DFT results

crystal; symmetry; functional; result
Sr3Ag8In3; C2/m; r²SCAN; "average net Bader charge per Sr atom 1.40 e; average net Bader charge per Ag atom -0.50 e; average net Bader charge per In atom -0.05 e"
V2IrPd; Pmmn; r²SCAN; "average net Bader charge per V atom 1.12 e; average net Bader charge per Ir atom -1.42 e; average net Bader charge per Pd atom -0.83 e"
SrScTiPt2; I-4m2; r²SCAN; "average net Bader charge per Sr atom 1.36 e; average net Bader charge per Sc atom 1.52 e; average net Bader charge per Ti atom 1.31 e; average net Bader charge per Pt atom -2.09 e"
AuClF2; Pnna; r²SCAN+rVV10; "average net Bader charge per Au atom 1.24 e; average net Bader charge per Cl atom -0.13 e; average net Bader charge per F atom -0.56 e"
Tl3Pm2YSe6; C2/m; r²SCAN+rVV10; "average net Bader charge per Tl atom 0.57 e; average net Bader charge per Pm atom 1.86 e; average net Bader charge per Y atom 1.95 e; average net Bader charge per Se atom -1.23 e"
K2Ce(PO4)2; P21/c; r²SCAN; "average net Bader charge per K atom 0.88 e; average net Bader charge per Ce atom 2.52 e; average net Bader charge per P atom 3.86 e; average net Bader charge per O atom -1.50 e"
Cs2PbBr3Cl; Immm; r²SCAN+rVV10; "average net Bader charge per Cs atom 0.87 e; average net Bader charge per Pb atom 1.22 e; average net Bader charge per Br atom -0.74 e; average net Bader charge per Cl atom -0.74 e"
Li4Ba3P4; Immm; r²SCAN; "average net Bader charge per Li atom 0.86 e; average net Bader charge per Ba atom 1.26 e; average net Bader charge per P atom -1.81 e"
Sr3Pt2Al2; Pbcm; r²SCAN; "average net Bader charge per Sr atom 1.29 e; average net Bader charge per Pt atom -2.52 e; average net Bader charge per Al atom 0.58 e"
Mg3Pd2Sn3; Cmcm; r²SCAN; "average net Bader charge per Mg atom 1.56 e; average net Bader charge per Pd atom -1.50 e; average net Bader charge per Sn atom -0.56 e"
CsHgTaCl6; P312; r²SCAN+rVV10; "average net Bader charge per Cs atom 0.91 e; average net Bader charge per Hg atom 0.10 e; average net Bader charge per Ta atom 2.59 e; average net Bader charge per Cl atom -0.60 e"
CuAu-ordered InGaSb2; -; r²SCAN+rVV10; "average net Bader charge per In atom 0.50 e; average net Bader charge per Ga atom 0.40 e; average net Bader charge per Sb atom -0.45 e"